DFT results

Task: estimate the PBEsol result for a (001)-oriented film of Ta<sub>2</sub>HfC<sub>3</sub> (about 10 Å thick ({110} on the underlying cubic axes), with W for the outermost Ta).
Answer: work function 4.7 eV

Task: estimate the rev-vdW-DF2 result for 3R-MoSe<sub>2</sub> (space group No. 160).
Answer: mean atomic volume 20 Å3/atom

Task: estimate the r2SCAN+SOC result for Mo<sub>Hf</sub> (site 2 of 3) in TaHfCN (space group No. 1) (1 in 6) (remark: doubtful: it includes the strain energy of another functional's geometry).
Answer: substitutional energy 2.4 eV

Task: estimate the RPBE result for the L12 Pt<sub>3</sub>Ag (111) surface (6.8 Å film) (remark: doubtful: it includes the strain energy of another functional's geometry).
Answer: surface formation energy 0.9 J/m2